DFT results

An In atom (neighbours O at 2.07, 2.09, 2.12 and 2.23 Å; nearest metal Ga at 2.87 Å; 1.93 Å from the defect) at an O vacancy (charge +1; the missing O was bonded to 1 In, 2 Ga and 1 Zn; nearest metals Ga at 1.8 Å, In at 1.9 Å, Ga at 2.1 Å, Zn at 2.5 Å and Zn at 3.5 Å) in amorphous In-Ga-Zn-O (In:Ga:Zn = 1:2:1) was studied in r²SCAN (remark: a learned potential made the glass; this form is never the stable one in HSE06), where its spin-up minus spin-down s-electron count in the atomic PAW sphere equals 0.039 electrons, its spin-up minus spin-down p occupancy of the atom's PAW sphere equals 0.066 electrons and its d-orbital spin population in the atom's PAW sphere equals 0.016 electrons.
A Ga atom (neighbours O at 1.83, 1.84 and 1.86 Å; H at 1.65 Å; nearest metal In at 3.06 Å; 1.65 Å from the defect) at an O vacancy holding two H (charge +1; as two H on metals; the missing O was bonded to 2 In, 1 Ga and 1 Zn; nearest metals Ga at 1.7 Å, Zn at 2.0 Å, In at 2.6 Å, In at 2.9 Å and Ga at 3.1 Å) in low-density amorphous structure of InGaZnO₄ at 5.53 grams per cubic centimetre was studied in LAK on r2SCAN geometries (remark: a learned potential made the glass; the structure isn't a minimum in HSE06; this form is never the stable one in HSE06), where its spin-up minus spin-down s-electron count in the atomic PAW sphere equals 0.003 electrons, its spin-up minus spin-down p occupancy of the atom's PAW sphere equals 0.004 electrons and its d-orbital spin population in the atom's PAW sphere equals 0.001 electrons.
Within r²SCAN, a Ga atom (neighbours O at 1.83, 1.85 and 1.87 Å; nearest metal Zn at 3.01 Å; 1.8 Å from the defect) with the most spin in its sphere at an O vacancy (charge +1; the missing O was bonded to 1 Ga and 3 Zn; nearest metals Zn at 1.8 Å, Ga at 1.8 Å, Zn at 2.4 Å, Zn at 2.7 Å and Zn at 3.3 Å) in amorphous In-Ga-Zn oxide (In:Ga:Zn = 1:3:6) (remark: a learned potential made the glass; this form is never the stable one in HSE06) is found to have a spin-up minus spin-down s-electron count in the atomic PAW sphere of 0.074 electrons, a spin-up minus spin-down p occupancy of the atom's PAW sphere of 0.096 electrons and a d-orbital spin population in the atom's PAW sphere of 0.007 electrons.
An O atom (neighbours Zn at 2.02 Å (which has 4 O), In at 2.20 Å (5 O), In at 2.26 Å (4 O), In at 2.28 Å (6 O); 2.2 Å from the defect) at an O vacancy (charge +1; the missing O was bonded to 3 In and 1 Ga; nearest metals In at 1.6 Å, Ga at 2.0 Å, In at 2.5 Å, In at 2.7 Å and Zn at 3.3 Å) in amorphous In-Ga-Zn-O (In:Ga:Zn = 3:2:1) was studied in HSE06 on r2SCAN geometries (remark: a learned potential made the glass; it may ionize in a larger cell; this form is never the stable one in HSE06), where its spin-up minus spin-down s-electron count in the atomic PAW sphere equals 0.012 electrons and its spin-up minus spin-down p occupancy of the atom's PAW sphere equals 0.015 electrons.
Within HSE06 on r2SCAN geometries, an H atom (neighbours Ga at 1.78 Å (which has 2 O), Zn at 1.80 Å (3 O), In at 2.23 Å (5 O); nearest O at 2.67 and 2.79 Å) at an O vacancy holding one H (charge 0; as H on metal; the missing O was bonded to 1 In, 1 Ga and 1 Zn; nearest metals Zn at 2.0 Å, Ga at 2.2 Å, In at 2.2 Å, Ga at 3.0 Å and Zn at 3.5 Å) in amorphous In-Ga-Zn-O (In:Ga:Zn = 2:1:1) (remark: a learned potential made the glass; the structure isn't a minimum in HSE06; it may ionize in a larger cell; this form is never the stable one in HSE06) is found to have a spin-up minus spin-down s-electron count in the atomic PAW sphere of 0.021 electrons.
Within LAK on r2SCAN geometries, a Ga atom (neighbours O at 1.82, 1.82 and 1.90 Å; H at 1.98 Å; nearest metal Ga at 2.73 Å; 1.61 Å from the defect) at an O vacancy holding one H (charge 0; as H on metal; the missing O was bonded to 3 Ga and 1 Zn; nearest metals Ga at 1.6 Å, Ga at 1.9 Å, Ga at 2.3 Å, Zn at 2.7 Å and Ga at 3.4 Å) in amorphous Ga-Zn-O with Ga:Zn = 5:1 (remark: a learned potential made the glass; this form is never the stable one in HSE06) is found to have a spin-up minus spin-down s-electron count in the atomic PAW sphere of 0.025 electrons, a spin-up minus spin-down p occupancy of the atom's PAW sphere of 0.043 electrons and a d-orbital spin population in the atom's PAW sphere of 0.018 electrons.
A Ga atom (neighbours O at 1.85, 1.89 and 1.98 Å; nearest metal Ga at 3.14 Å; 2.42 Å from the defect) with the most spin in its sphere at an O vacancy holding one H (charge 0; as H on metal; the missing O was bonded to 3 Ga; nearest metals Ga at 2.2 Å, Ga at 2.4 Å, Ga at 2.6 Å, Ga at 3.1 Å and Ga at 3.3 Å) in amorphous Ga₂O₃ (a-Ga₂O₃) was studied in LAK on r2SCAN geometries (remark: a learned potential made the glass; this form is never the stable one in HSE06), where its spin-up minus spin-down s-electron count in the atomic PAW sphere equals 0.229 electrons, its spin-up minus spin-down p occupancy of the atom's PAW sphere equals 0.135 electrons and its d-orbital spin population in the atom's PAW sphere equals -0.005 electrons.
An O atom (neighbours Zn at 1.94 Å (which has 4 O), Zn at 1.95 Å (4 O), In at 2.19 Å (6 O), In at 2.23 Å (6 O); 4.45 Å from the defect) at interstitial H (charge 0; as H on metal; nearest metals Zn at 1.7 Å, In at 1.8 Å, Zn at 2.7 Å, Ga at 3.3 Å and In at 3.4 Å) in amorphous In-Ga-Zn oxide (In:Ga:Zn = 1:1:2) was studied in LAK on r2SCAN geometries (remark: a learned potential made the glass; the structure isn't a minimum in HSE06; this form is never the stable one in HSE06), where its spin-up minus spin-down s-electron count in the atomic PAW sphere equals 0.002 electrons and its spin-up minus spin-down p occupancy of the atom's PAW sphere equals 0.106 electrons.
An O atom (neighbours In at 2.07 Å (which has 6 O), In at 2.20 Å (6 O), In at 2.24 Å (6 O), In at 2.42 Å (5 O); 2.53 Å from the defect) at an O vacancy (charge +1; the missing O was bonded to 2 In and 1 Ga; nearest metals Ga at 1.9 Å, In at 2.0 Å, In at 2.7 Å, In at 3.3 Å and In at 3.5 Å) in amorphous In-Ga oxide (In:Ga = 2:1) was studied in r²SCAN (remark: a learned potential made the glass; it may ionize in a larger cell; this form is never the stable one in HSE06), where its spin-up minus spin-down s-electron count in the atomic PAW sphere equals 0.006 electrons and its spin-up minus spin-down p occupancy of the atom's PAW sphere equals 0.044 electrons.
Within HSE06 on r2SCAN geometries, an In atom (neighbours O at 2.08, 2.09, 2.11, 2.17 and 2.20 Å; nearest metal Zn at 3.05 Å; 4.82 Å from the defect) at an O vacancy (charge +1; the missing O was bonded to 2 In and 2 Zn; nearest metals In at 2.0 Å, Zn at 2.3 Å, Zn at 2.5 Å, In at 2.7 Å and Zn at 3.2 Å) in amorphous In-Zn-O with In:Zn = 1:2 (remark: a learned potential made the glass; it may ionize in a larger cell; this form is never the stable one in HSE06) is found to have a spin-up minus spin-down s-electron count in the atomic PAW sphere of 0.002 electrons, a spin-up minus spin-down p occupancy of the atom's PAW sphere of 0.001 electrons and a d-orbital spin population in the atom's PAW sphere of 0.001 electrons.
An O atom (neighbours Zn at 1.96 Å (which has 4 O), Zn at 1.98 Å (4 O), Zn at 1.99 Å (3 O), Zn at 2.09 Å (4 O); 3.19 Å from the defect) at an O vacancy holding one H (charge 0; as H on metal; the missing O was bonded to 5 Zn; nearest metals Zn at 2.0 Å, Zn at 2.2 Å, Zn at 2.2 Å, Zn at 2.4 Å and Zn at 2.4 Å) in amorphous Ga-Zn oxide (Ga:Zn = 1:5) was studied in LAK on r2SCAN geometries (remark: a learned potential made the glass; it may ionize in a larger cell; this form is never the stable one in HSE06), where its spin-up minus spin-down s-electron count in the atomic PAW sphere equals 0.005 electrons and its spin-up minus spin-down p occupancy of the atom's PAW sphere equals 0.030 electrons.
An In atom (neighbours O at 2.16, 2.16, 2.16 and 2.19 Å; H at 1.96 and 2.18 Å; nearest metal Zn at 3.04 Å; 1.96 Å from the defect) at an O vacancy holding two H (charge +1; as two H on metals; the missing O was bonded to 3 In and 1 Zn; nearest metals In at 2.0 Å, Zn at 2.1 Å, In at 2.3 Å, In at 2.5 Å and Zn at 3.6 Å) in amorphous In-Ga-Zn-O (In:Ga:Zn = 2:1:2) was studied in LAK on r2SCAN geometries (remark: a learned potential made the glass; the structure isn't a minimum in HSE06; this form is never the stable one in HSE06), where its spin-up minus spin-down s-electron count in the atomic PAW sphere equals -0.007 electrons, its spin-up minus spin-down p occupancy of the atom's PAW sphere equals -0.003 electrons and its d-orbital spin population in the atom's PAW sphere equals 0.008 electrons.
An O atom (neighbours Ga at 1.87 Å (which has 3 O), Ga at 1.89 Å (4 O), Ga at 1.91 Å (4 O); 3.02 Å from the defect) at an O vacancy (charge +1; the missing O was bonded to 1 In and 2 Ga; nearest metals Ga at 1.7 Å, In at 2.1 Å, Ga at 2.6 Å, Ga at 2.6 Å and Ga at 3.4 Å) in amorphous In-Ga-Zn-O (In:Ga:Zn = 2:3:1) was studied in r²SCAN (remark: a learned potential made the glass; this form is never the stable one in HSE06), where its spin-up minus spin-down s-electron count in the atomic PAW sphere equals 0.007 electrons and its spin-up minus spin-down p occupancy of the atom's PAW sphere equals 0.031 electrons.
Within r²SCAN, a Zn atom (neighbours O at 1.97, 2.00, 2.10 and 2.18 Å; H at 1.70 Å; nearest metal In at 3.16 Å; 1.7 Å from the defect) at interstitial H (charge 0; as H on metal; nearest metals Zn at 1.7 Å, Zn at 2.0 Å, In at 2.9 Å, In at 3.0 Å and In at 3.2 Å) in amorphous In-Ga-Zn-O (In:Ga:Zn = 3:1:1) (remark: a learned potential made the glass; the structure isn't a minimum in HSE06; this form is never the stable one in HSE06) is found to have a spin-up minus spin-down s-electron count in the atomic PAW sphere of 0.005 electrons, a spin-up minus spin-down p occupancy of the atom's PAW sphere of 0.021 electrons and a d-orbital spin population in the atom's PAW sphere of 0.062 electrons.
Within HSE06 on r2SCAN geometries, an In atom (neighbours O at 2.09, 2.12, 2.16, 2.19 and 2.29 Å; nearest metal Ga at 3.05 Å; 5.21 Å from the defect) at an O vacancy holding one H (charge 0; as H on metal; the missing O was bonded to 3 Ga; nearest metals Ga at 1.8 Å, Ga at 2.0 Å, Ga at 2.7 Å, Ga at 3.1 Å and Ga at 3.4 Å) in amorphous In-Ga-O with In:Ga = 1:5 (remark: a learned potential made the glass; this form is never the stable one in HSE06) is found to have a spin-up minus spin-down s-electron count in the atomic PAW sphere of 0.002 electrons, a spin-up minus spin-down p occupancy of the atom's PAW sphere of -0.001 electrons and a d-orbital spin population in the atom's PAW sphere of 0.000 electrons.
A Zn atom (neighbours O at 1.85, 1.87 and 2.05 Å; H at 1.81 Å; nearest metal Zn at 2.91 Å; 1.81 Å from the defect) at interstitial H (charge 0; as H on metal; nearest metals Zn at 1.8 Å, Zn at 1.8 Å, Zn at 2.0 Å, Zn at 2.6 Å and Ga at 2.8 Å) in amorphous Ga-Zn-O with Ga:Zn = 1:2 was studied in r²SCAN (remark: a learned potential made the glass; the structure isn't a minimum in HSE06; this form is never the stable one in HSE06), where its spin-up minus spin-down s-electron count in the atomic PAW sphere equals -0.007 electrons, its spin-up minus spin-down p occupancy of the atom's PAW sphere equals 0.012 electrons and its d-orbital spin population in the atom's PAW sphere equals 0.042 electrons.
A Ga atom (neighbours O at 1.81, 1.83, 1.85 and 1.86 Å; nearest metal Zn at 3.05 Å; 4.11 Å from the defect) at an O vacancy (charge +1; the missing O was bonded to 2 Ga and 1 Zn; nearest metals Ga at 1.9 Å, Zn at 2.2 Å, Ga at 2.9 Å, Ga at 3.0 Å and Ga at 3.6 Å) in amorphous Ga-Zn-O with Ga:Zn = 1:1 was studied in HSE06 on r2SCAN geometries (remark: a learned potential made the glass; this form is never the stable one in HSE06), where its spin-up minus spin-down s-electron count in the atomic PAW sphere equals -0.001 electrons, its spin-up minus spin-down p occupancy of the atom's PAW sphere equals -0.002 electrons and its d-orbital spin population in the atom's PAW sphere equals 0.001 electrons.
Within HSE06 on r2SCAN geometries, an In atom (neighbours O at 2.06, 2.09, 2.16 and 2.24 Å; H at 2.25 Å; nearest metal Zn at 3.06 Å; 2.02 Å from the defect) at an O vacancy holding one H (charge 0; as H on metal; the missing O was bonded to 2 In and 1 Ga; nearest metals In at 1.7 Å, In at 2.0 Å, Ga at 2.2 Å, Zn at 3.4 Å and Zn at 3.5 Å) in amorphous In-Ga-Zn-O (In:Ga:Zn = 1:3:2) (remark: a learned potential made the glass; this form is never the stable one in HSE06) is found to have a spin-up minus spin-down s-electron count in the atomic PAW sphere of 0.020 electrons, a spin-up minus spin-down p occupancy of the atom's PAW sphere of 0.021 electrons and a d-orbital spin population in the atom's PAW sphere of 0.007 electrons.
An H atom (neighbours Zn at 1.99 Å (which has 4 O), In at 2.21 Å (4 O); nearest O at 2.35 and 2.38 Å) with the most spin in its sphere at interstitial H (charge 0; as H on metal; nearest metals Zn at 2.0 Å, In at 2.2 Å, Zn at 2.6 Å, In at 2.8 Å and In at 3.1 Å) in amorphous In-Ga-Zn oxide (In:Ga:Zn = 4:1:1) was studied in HSE06 on r2SCAN geometries (remark: a learned potential made the glass; the structure isn't a minimum in HSE06; this form is never the stable one in HSE06), where its spin-up minus spin-down s-electron count in the atomic PAW sphere equals 0.295 electrons.
A Ga atom (neighbours O at 1.82, 1.87 and 1.91 Å; nearest metal Zn at 2.61 Å; 3.89 Å from the defect) with the most spin in its sphere at an O vacancy holding one H (charge 0; as H on metal; the missing O was bonded to 1 In, 1 Ga and 2 Zn; nearest metals Zn at 1.7 Å, Zn at 1.9 Å, Ga at 2.2 Å, In at 2.4 Å and Ga at 3.5 Å) in amorphous In-Ga-Zn-O (In:Ga:Zn = 1:4:1) was studied in HSE06 on r2SCAN geometries (remark: a learned potential made the glass; this form is never the stable one in HSE06), where its spin-up minus spin-down s-electron count in the atomic PAW sphere equals 0.094 electrons, its spin-up minus spin-down p occupancy of the atom's PAW sphere equals 0.102 electrons and its d-orbital spin population in the atom's PAW sphere equals 0.019 electrons.